{"formula": "Ta2NbMo9", "sg": "Immm, orthorhombic", "xc": "hybrid DFT (HSE06)", "average volume per atom [Å³/atom]": 16}
{"formula": "Pt9Zn2Sn", "sg": "P4/mmm, tetragonal", "case": "neutral vacant platinum site (site 4 of 4), pure-element reservoirs, 24-atom supercell", "xc": "r2SCAN+SOC", "remark": "doubtful: it includes the strain energy of another functional's geometry", "energy of formation [eV]": 0.9}
{"formula": "Y2RhSi2", "sg": "C2/m, monoclinic", "case": "neutral vacant rhodium site, 30-site supercell", "xc": "DFT (r2SCAN)", "average nearest-neighbor outward relaxation at the defect site [Å]": 0.106, "largest displacement of a host atom [Å]": 0.187}
{"formula": "Zr2Co6B", "sg": "Fm-3m, cubic", "case": "neutral zirconium-on-cobalt antisite defect, 36-site supercell", "xc": "PBEsol+DMFT", "largest long-lived d-shell local moment in the paramagnetic state [Bohr magnetons]": 0.279, "max. d-shell μ_inst [Bohr magnetons]": 1.438}
{"formula": "FeCoNi3", "sg": "R3m", "case": "(11-20) surface, 8.6 Å film", "xc": "DFT (r2SCAN)", "vacuum work function [eV]": 4.3}
{"formula": "FeBiO4", "sg": "Cmmm, orthorhombic", "case": "neutral vacant oxygen site (4-fold site), 24-site supercell", "xc": "hybrid DFT (HSE06)", "remark": "doubtful: a label or description may not fit the structure that was computed", "total magnetic moment per cell [Bohr magnetons]": 20}
{"formula": "CsTl2NbTe4(100) surface", "sg": "I-42m, tetragonal", "case": "12.3-Å-thick slab", "xc": "hybrid DFT (HSE06)", "calculated E_g [eV]": 1.8}
{"formula": "Pb3SSe2", "sg": "P21/m", "case": "(010) surface, 8.5 Å film", "xc": "WC", "VBM depth below vacuum [eV]": 4.6}
{"formula": "CaInBr3(110) surface", "sg": "Cmcm, orthorhombic", "case": "8.0-Å-thick slab", "xc": "hybrid DFT (HSE06)", "VBM depth below vacuum [eV]": 6.4}
{"formula": "Tl2Cu2ZrS4", "sg": "C2/m", "xc": "DFT (r2SCAN)", "remark": "doubtful", "directionally averaged hole effective mass (harmonic mean) [mₑ]": 0.955}
{"formula": "PtPdZn4", "case": "(100) film, about 8 Å thick (on the ordered crystal's own axes), with Cd for the outermost Zn", "xc": "rVV10", "density of states within about 0.2 eV of the Fermi energy [states/eV per atom]": 0.361}
{"formula": "W7MoN8", "sg": "P2, monoclinic", "case": "neutral vacant tungsten site (site 4 of 4), pure-element reservoirs, 32-atom supercell", "xc": "DFT (PBEsol)", "energy of formation [eV]": -2.2}
{"formula": "InGa3Te2Se2", "sg": "Cm", "case": "sheet, 1 layer", "xc": "rev-vdW-DF2", "calculated E_g [eV]": 0.7}
{"formula": "WFe2Al", "sg": "P4/mmm", "case": "(110) surface, 4.0 Å film", "xc": "hybrid DFT (HSE06)", "magnetic moment [Bohr magnetons per atom]": 1.2}
{"formula": "Co7Pt6", "sg": "R-3m, rhombohedral", "xc": "MEAM (force field)", "lowest zone-center optical phonon frequency (negative if imaginary) [cm-1]": 116.9}
{"formula": "MoReS3Se", "sg": "Cm", "xc": "HSE06+D3(BJ)", "calculated E_g [eV]": 0.0}